DFT results

K2MgH2F2 in I4/mmm, (001) surface, 19.9 Å film | HSE06@PBE | electron affinity: 0.69 eV